Calculations on a surface In atom (bonded to 3 P, and to Si of the adsorbate; 0.2 Å below the adsorbate-free surface's top heavy atom) beside the adsorbed product of the step Si2Cl6 → SiCl3* + SiCl3* (SiCl3 = trichlorosilyl) on clean InP(110) surface (θ = 0.68 nm⁻²) with HSE06 ΔSCF on r²SCAN+rVV10 geometries (remark: its lab check passed, but had no case like this; the product may have lower forms) yield a ΔBE(In 3d5/2) vs. the substrate peak of 0.10 eV.